First-principles data

YCI (C2/m), r2SCAN structure, axes b < a < c / LAK + Boltzmann transport with a constant mean free path (remark: the same calculation in r2SCAN missed its lab check; without dispersion, so weakly bound layers or chains may lie too far apart; so anisotropic that a polycrystal's value can lie far from the mean; numerically unsure, as it hardly conducts in one direction) / directionally averaged low-field Hall coefficient R_0 at T = 295 K: 19.2 ×10⁻¹⁰ m³/C
Ti6Ge5 (Ibam), r²SCAN geometry, c < a < b setting / r2SCAN + Boltzmann transport with a constant relaxation time (remark: this method missed its lab check on Hall coefficients for a constant mean free path; the mean Hall coefficient's sign depends on the scattering that is assumed; so anisotropic that a polycrystal's value can lie far from the mean) / low-field Hall coefficient R_0 for H ∥ a at T = 295 K: 7.67 ×10⁻¹⁰ m³/C / 295 K ordinary Hall coeff. (low field, B along b, − for electrons, + for holes): 0.057 ×10⁻¹⁰ m³/C / low-field ordinary R_H (295 K, H ∥ c): 0.889 ×10⁻¹⁰ m³/C / directionally averaged low-field Hall coefficient R_0 at T = 295 K: 2.87 ×10⁻¹⁰ m³/C
Pd2PbBi (Cmc21), r2SCAN structure, axes b < a < c / HSE06 + Boltzmann transport with a constant relaxation time (remark: the same calculation in r2SCAN missed its lab check on Hall coefficients for a constant mean free path; a component's sign depends on the scattering that is assumed) / low-field Hall coefficient R_0 for H ∥ a at T = 295 K: -5.83 ×10⁻¹⁰ m³/C / 295 K ordinary Hall coeff. (low field, B along b, − for electrons, + for holes): 1.14 ×10⁻¹⁰ m³/C / low-field ordinary R_H (295 K, H ∥ c): -0.275 ×10⁻¹⁰ m³/C / directionally averaged low-field Hall coefficient R_0 at T = 295 K: -1.66 ×10⁻¹⁰ m³/C
YZn3 (Pnma), at the r2SCAN equilibrium geometry, lattice constants ordered b < a < c / PBEsol + Boltzmann transport with a constant mean free path (remark: the same calculation in r2SCAN missed its lab check) / low-field Hall coefficient R_0 for H ∥ a at T = 295 K: 2.06 ×10⁻¹⁰ m³/C / 295 K ordinary Hall coeff. (low field, B along b, − for electrons, + for holes): 2.29 ×10⁻¹⁰ m³/C / low-field ordinary R_H (295 K, H ∥ c): 5.53 ×10⁻¹⁰ m³/C / directionally averaged low-field Hall coefficient R_0 at T = 295 K: 3.29 ×10⁻¹⁰ m³/C
RuAl6 (Cmcm), r2SCAN structure, axes b < a < c / LAK + Boltzmann transport with a constant relaxation time (remark: the same calculation in r2SCAN missed its lab check on Hall coefficients for a constant mean free path; a component's sign depends on the scattering that is assumed; so anisotropic that a polycrystal's value can lie far from the mean) / low-field Hall coefficient R_0 for H ∥ a at T = 295 K: 0.637 ×10⁻¹⁰ m³/C / 295 K ordinary Hall coeff. (low field, B along b, − for electrons, + for holes): 8.42 ×10⁻¹⁰ m³/C / low-field ordinary R_H (295 K, H ∥ c): 22.0 ×10⁻¹⁰ m³/C / directionally averaged low-field Hall coefficient R_0 at T = 295 K: 10.3 ×10⁻¹⁰ m³/C
Mo3NiB3 (Cmcm), r2SCAN-relaxed structure, a < b < c / r2SCAN + Boltzmann transport with a constant relaxation time (remark: this method missed its lab check on Hall coefficients for a constant mean free path) / low-field Hall coefficient R_0 for H ∥ a at T = 295 K: -2.86 ×10⁻¹⁰ m³/C / 295 K ordinary Hall coeff. (low field, B along b, − for electrons, + for holes): -1.87 ×10⁻¹⁰ m³/C / low-field ordinary R_H (295 K, H ∥ c): -4.61 ×10⁻¹⁰ m³/C / directionally averaged low-field Hall coefficient R_0 at T = 295 K: -3.11 ×10⁻¹⁰ m³/C
IrSn4 (I4_1/acd), at the r2SCAN equilibrium geometry / r2SCAN + spin-orbit coupling + Boltzmann transport with a constant relaxation time (remark: the same calculation in r2SCAN missed its lab check on Hall coefficients for a constant mean free path) / low-field Hall coefficient R_0 for H ∥ a at T = 295 K: 3.25 ×10⁻¹⁰ m³/C / low-field ordinary R_H (295 K, H ∥ c): 6.34 ×10⁻¹⁰ m³/C / directionally averaged low-field Hall coefficient R_0 at T = 295 K: 4.28 ×10⁻¹⁰ m³/C
antiperovskite Sc3PbB, at the r2SCAN equilibrium geometry / r2SCAN + Boltzmann transport with a constant mean free path (remark: this method missed its lab check; the mean Hall coefficient's sign depends on the scattering that is assumed; the bands' parts of the mean Hall coefficient nearly cancel, so unequal scattering could change even its sign) / ordinary low-field Hall coefficient R_H at 295 K (negative for electrons): 1.25 ×10⁻¹⁰ m³/C
α-nickel diarsenide, r2SCAN-relaxed structure, a < b < c / LAK + Boltzmann transport with a constant mean free path (remark: the same calculation in r2SCAN missed its lab check; a component's sign depends on the scattering that is assumed) / low-field Hall coefficient R_0 for H ∥ a at T = 295 K: -11.3 ×10⁻¹⁰ m³/C / 295 K ordinary Hall coeff. (low field, B along b, − for electrons, + for holes): 13.1 ×10⁻¹⁰ m³/C / low-field ordinary R_H (295 K, H ∥ c): -6.50 ×10⁻¹⁰ m³/C / directionally averaged low-field Hall coefficient R_0 at T = 295 K: -1.54 ×10⁻¹⁰ m³/C
LaZn4 (Cmcm), r2SCAN structure, axes c < a < b / r2SCAN + spin-orbit coupling + Boltzmann transport with a constant mean free path (remark: the same calculation in r2SCAN missed its lab check) / low-field Hall coefficient R_0 for H ∥ a at T = 295 K: 1.07 ×10⁻¹⁰ m³/C / 295 K ordinary Hall coeff. (low field, B along b, − for electrons, + for holes): -1.46 ×10⁻¹⁰ m³/C / low-field ordinary R_H (295 K, H ∥ c): -2.38 ×10⁻¹⁰ m³/C / directionally averaged low-field Hall coefficient R_0 at T = 295 K: -0.925 ×10⁻¹⁰ m³/C
Lu3Ir3Ga8 (Immm), r2SCAN-relaxed structure, a < b < c / LAK + Boltzmann transport with a constant mean free path (remark: the same calculation in r2SCAN missed its lab check; the mean Hall coefficient's sign depends on the scattering that is assumed; so anisotropic that a polycrystal's value can lie far from the mean) / low-field Hall coefficient R_0 for H ∥ a at T = 295 K: -2.86 ×10⁻¹⁰ m³/C / 295 K ordinary Hall coeff. (low field, B along b, − for electrons, + for holes): 3.89 ×10⁻¹⁰ m³/C / low-field ordinary R_H (295 K, H ∥ c): 1.63 ×10⁻¹⁰ m³/C / directionally averaged low-field Hall coefficient R_0 at T = 295 K: 0.885 ×10⁻¹⁰ m³/C
Hf2Ni3Si4 (Cmce), DFT-r2SCAN optimised structure, a_0 < c_0 < b_0 / HSE06 + Boltzmann transport with a constant relaxation time (remark: the same calculation in r2SCAN missed its lab check on Hall coefficients for a constant mean free path; a component's sign depends on the scattering that is assumed; so anisotropic that a polycrystal's value can lie far from the mean) / low-field Hall coefficient R_0 for H ∥ a at T = 295 K: 14.8 ×10⁻¹⁰ m³/C / 295 K ordinary Hall coeff. (low field, B along b, − for electrons, + for holes): 2.67 ×10⁻¹⁰ m³/C / low-field ordinary R_H (295 K, H ∥ c): 1.61 ×10⁻¹⁰ m³/C / directionally averaged low-field Hall coefficient R_0 at T = 295 K: 6.35 ×10⁻¹⁰ m³/C
Nb2CP MAX phase, at the r2SCAN equilibrium geometry / LAK + Boltzmann transport with a constant relaxation time (remark: the same calculation in r2SCAN missed its lab check on Hall coefficients for a constant mean free path) / low-field Hall coefficient R_0 for H ∥ a at T = 295 K: -2.94 ×10⁻¹⁰ m³/C / low-field ordinary R_H (295 K, H ∥ c): -1.61 ×10⁻¹⁰ m³/C / directionally averaged low-field Hall coefficient R_0 at T = 295 K: -2.50 ×10⁻¹⁰ m³/C
Nb2PdS6 (C2/m), r2SCAN-relaxed structure, b < c < a / PBEsol + Boltzmann transport with a constant mean free path (remark: the same calculation in r2SCAN missed its lab check; without dispersion, so weakly bound layers or chains may lie too far apart; it has a gap, or nearly one, in some functional, so may be no metal; the mean Hall coefficient's sign depends on the scattering that is assumed; so anisotropic that a polycrystal's value can lie far from the mean; numerically unsure, as it hardly conducts in one direction) / directionally averaged low-field Hall coefficient R_0 at T = 295 K: -3.31 ×10⁻¹⁰ m³/C
zirconium monochloride (R-3m), at the r2SCAN equilibrium geometry / r2SCAN + Boltzmann transport with a constant mean free path (remark: this method missed its lab check; without dispersion, so weakly bound layers or chains may lie too far apart; the lattice has imaginary phonons at 295 K in one or more functionals; the mean Hall coefficient's sign depends on the scattering that is assumed; so anisotropic that a polycrystal's value can lie far from the mean; numerically unsure, as it hardly conducts in one direction) / low-field Hall coefficient R_0 for H ∥ a at T = 295 K: -163 ×10⁻¹⁰ m³/C / low-field ordinary R_H (295 K, H ∥ c): -26.4 ×10⁻¹⁰ m³/C / directionally averaged low-field Hall coefficient R_0 at T = 295 K: -117 ×10⁻¹⁰ m³/C
LaPd3S4 (Pm-3n), r2SCAN structure / PBEsol + Boltzmann transport with a constant mean free path (remark: the same calculation in r2SCAN missed its lab check; the mean Hall coefficient's sign depends on the scattering that is assumed) / ordinary low-field Hall coefficient R_H at 295 K (negative for electrons): 1.81 ×10⁻¹⁰ m³/C
LiCa2Ge3 (Pnnm), r²SCAN geometry, c < a < b setting / r2SCAN + Boltzmann transport with a constant relaxation time (remark: this method missed its lab check on Hall coefficients for a constant mean free path; so anisotropic that a polycrystal's value can lie far from the mean; numerically unsure, as it hardly conducts in one direction) / low-field Hall coefficient R_0 for H ∥ a at T = 295 K: 4.22 ×10⁻¹⁰ m³/C / 295 K ordinary Hall coeff. (low field, B along b, − for electrons, + for holes): 12.9 ×10⁻¹⁰ m³/C / low-field ordinary R_H (295 K, H ∥ c): 12.8 ×10⁻¹⁰ m³/C / directionally averaged low-field Hall coefficient R_0 at T = 295 K: 9.97 ×10⁻¹⁰ m³/C
SrIn2 (P6_3/mmc), at the r2SCAN equilibrium geometry / r2SCAN + spin-orbit coupling + Boltzmann transport with a constant mean free path (remark: the same calculation in r2SCAN missed its lab check; the mean Hall coefficient's sign depends on the scattering that is assumed; may not be converged; so anisotropic that a polycrystal's value can lie far from the mean) / low-field Hall coefficient R_0 for H ∥ a at T = 295 K: -18.3 ×10⁻¹⁰ m³/C / low-field ordinary R_H (295 K, H ∥ c): -48.9 ×10⁻¹⁰ m³/C / directionally averaged low-field Hall coefficient R_0 at T = 295 K: -28.5 ×10⁻¹⁰ m³/C
Sr2Cu2O5 (Pbam), r2SCAN structure, axes c < a < b / r2SCAN + Boltzmann transport with a constant relaxation time (remark: this method missed its lab check on Hall coefficients for a constant mean free path; it has a gap, or nearly one, in some functional, so may be no metal; the mean Hall coefficient's sign depends on the scattering that is assumed; so anisotropic that a polycrystal's value can lie far from the mean) / low-field Hall coefficient R_0 for H ∥ a at T = 295 K: -33.2 ×10⁻¹⁰ m³/C / 295 K ordinary Hall coeff. (low field, B along b, − for electrons, + for holes): -20.2 ×10⁻¹⁰ m³/C / low-field ordinary R_H (295 K, H ∥ c): 29.8 ×10⁻¹⁰ m³/C / directionally averaged low-field Hall coefficient R_0 at T = 295 K: -7.88 ×10⁻¹⁰ m³/C
Td-niobium iridium tetratelluride, r2SCAN-relaxed structure, a < b < c / PBEsol + Boltzmann transport with a constant relaxation time (remark: the same calculation in r2SCAN missed its lab check on Hall coefficients for a constant mean free path; without dispersion, so weakly bound layers or chains may lie too far apart; so anisotropic that a polycrystal's value can lie far from the mean) / low-field Hall coefficient R_0 for H ∥ a at T = 295 K: 103 ×10⁻¹⁰ m³/C / 295 K ordinary Hall coeff. (low field, B along b, − for electrons, + for holes): 75.4 ×10⁻¹⁰ m³/C / low-field ordinary R_H (295 K, H ∥ c): -95.1 ×10⁻¹⁰ m³/C / directionally averaged low-field Hall coefficient R_0 at T = 295 K: 27.6 ×10⁻¹⁰ m³/C
TiCuSi (Pnma), at the r2SCAN equilibrium geometry, lattice constants ordered b < a < c / LAK + Boltzmann transport with a constant relaxation time (remark: the same calculation in r2SCAN missed its lab check on Hall coefficients for a constant mean free path) / low-field Hall coefficient R_0 for H ∥ a at T = 295 K: 0.790 ×10⁻¹⁰ m³/C / 295 K ordinary Hall coeff. (low field, B along b, − for electrons, + for holes): 5.39 ×10⁻¹⁰ m³/C / low-field ordinary R_H (295 K, H ∥ c): 2.96 ×10⁻¹⁰ m³/C / directionally averaged low-field Hall coefficient R_0 at T = 295 K: 3.05 ×10⁻¹⁰ m³/C
Ta2Be (I4/mcm), at the r2SCAN equilibrium geometry / PBEsol + Boltzmann transport with a constant relaxation time (remark: the same calculation in r2SCAN missed its lab check on Hall coefficients for a constant mean free path) / low-field Hall coefficient R_0 for H ∥ a at T = 295 K: 1.02 ×10⁻¹⁰ m³/C / low-field ordinary R_H (295 K, H ∥ c): 4.39 ×10⁻¹⁰ m³/C / directionally averaged low-field Hall coefficient R_0 at T = 295 K: 2.15 ×10⁻¹⁰ m³/C
Sr4In2N (I41/amd), r2SCAN structure / LAK + Boltzmann transport with a constant mean free path (remark: the same calculation in r2SCAN missed its lab check; so anisotropic that a polycrystal's value can lie far from the mean) / low-field Hall coefficient R_0 for H ∥ a at T = 295 K: 19.8 ×10⁻¹⁰ m³/C / low-field ordinary R_H (295 K, H ∥ c): 7.67 ×10⁻¹⁰ m³/C / directionally averaged low-field Hall coefficient R_0 at T = 295 K: 15.8 ×10⁻¹⁰ m³/C
Pd5As (C2/m), r2SCAN-relaxed structure, a < b < c / PBEsol + Boltzmann transport with a constant mean free path (remark: the same calculation in r2SCAN missed its lab check) / directionally averaged low-field Hall coefficient R_0 at T = 295 K: -0.846 ×10⁻¹⁰ m³/C
V3GeC (Cmcm), r2SCAN structure, axes a < c < b / PBEsol + Boltzmann transport with a constant relaxation time (remark: the same calculation in r2SCAN missed its lab check on Hall coefficients for a constant mean free path; so anisotropic that a polycrystal's value can lie far from the mean) / low-field Hall coefficient R_0 for H ∥ a at T = 295 K: -1.81 ×10⁻¹⁰ m³/C / 295 K ordinary Hall coeff. (low field, B along b, − for electrons, + for holes): -1.05 ×10⁻¹⁰ m³/C / low-field ordinary R_H (295 K, H ∥ c): -8.58 ×10⁻¹⁰ m³/C / directionally averaged low-field Hall coefficient R_0 at T = 295 K: -3.82 ×10⁻¹⁰ m³/C
Pd7Se2 (P2_1/c), at the r2SCAN equilibrium geometry, lattice constants ordered b < a < c / r2SCAN + Boltzmann transport with a constant mean free path (remark: this method missed its lab check; the mean Hall coefficient's sign depends on the scattering that is assumed; the bands' parts of the mean Hall coefficient nearly cancel, so unequal scattering could change even its sign) / directionally averaged low-field Hall coefficient R_0 at T = 295 K: -0.453 ×10⁻¹⁰ m³/C
LiCu2Ge (Fm-3m) / RPBE + Boltzmann transport with electron-phonon scattering (remark: the same calculation in r2SCAN missed its lab check on Hall coefficients for a constant mean free path) / ordinary low-field Hall coefficient R_H at 295 K (negative for electrons): 1.32 ×10⁻¹⁰ m³/C / phonon-limited Hall mobility μ_H at 295 K: 16 cm² V⁻¹ s⁻¹
Rh2Sb (Pnma), at the r2SCAN equilibrium geometry, lattice constants ordered b < a < c / HSE06 + Boltzmann transport with a constant mean free path (remark: the same calculation in r2SCAN missed its lab check) / low-field Hall coefficient R_0 for H ∥ a at T = 295 K: 0.574 ×10⁻¹⁰ m³/C / 295 K ordinary Hall coeff. (low field, B along b, − for electrons, + for holes): 9.88 ×10⁻¹⁰ m³/C / low-field ordinary R_H (295 K, H ∥ c): 4.16 ×10⁻¹⁰ m³/C / directionally averaged low-field Hall coefficient R_0 at T = 295 K: 4.87 ×10⁻¹⁰ m³/C
MgOs3B4 (Cmcm), DFT-r2SCAN optimised structure, a_0 < c_0 < b_0 / LAK + Boltzmann transport with a constant mean free path (remark: the same calculation in r2SCAN missed its lab check; so anisotropic that a polycrystal's value can lie far from the mean) / low-field Hall coefficient R_0 for H ∥ a at T = 295 K: -2.70 ×10⁻¹⁰ m³/C / 295 K ordinary Hall coeff. (low field, B along b, − for electrons, + for holes): 2.07 ×10⁻¹⁰ m³/C / low-field ordinary R_H (295 K, H ∥ c): -0.295 ×10⁻¹⁰ m³/C / directionally averaged low-field Hall coefficient R_0 at T = 295 K: -0.309 ×10⁻¹⁰ m³/C
ditantalum boride (I4/mcm), at the r2SCAN equilibrium geometry / PBEsol + Boltzmann transport with a constant relaxation time (remark: the same calculation in r2SCAN missed its lab check on Hall coefficients for a constant mean free path; the lattice has imaginary phonons at 295 K in one or more functionals; so anisotropic that a polycrystal's value can lie far from the mean) / low-field Hall coefficient R_0 for H ∥ a at T = 295 K: -1.48 ×10⁻¹⁰ m³/C / low-field ordinary R_H (295 K, H ∥ c): 0.716 ×10⁻¹⁰ m³/C / directionally averaged low-field Hall coefficient R_0 at T = 295 K: -0.745 ×10⁻¹⁰ m³/C
C40 tantalum disilicide (P6_222), at the r2SCAN equilibrium geometry / LAK + Boltzmann transport with a constant relaxation time (remark: the same calculation in r2SCAN missed its lab check on Hall coefficients for a constant mean free path; the mean Hall coefficient's sign depends on the scattering that is assumed) / low-field Hall coefficient R_0 for H ∥ a at T = 295 K: -1.66 ×10⁻¹⁰ m³/C / low-field ordinary R_H (295 K, H ∥ c): 3.73 ×10⁻¹⁰ m³/C / directionally averaged low-field Hall coefficient R_0 at T = 295 K: 0.139 ×10⁻¹⁰ m³/C
ZrIr3B4 (P63/m), r2SCAN structure / HSE06 + Boltzmann transport with a constant relaxation time (remark: the same calculation in r2SCAN missed its lab check on Hall coefficients for a constant mean free path; so anisotropic that a polycrystal's value can lie far from the mean) / low-field Hall coefficient R_0 for H ∥ a at T = 295 K: -3.33 ×10⁻¹⁰ m³/C / low-field ordinary R_H (295 K, H ∥ c): 5.84 ×10⁻¹⁰ m³/C / directionally averaged low-field Hall coefficient R_0 at T = 295 K: -0.275 ×10⁻¹⁰ m³/C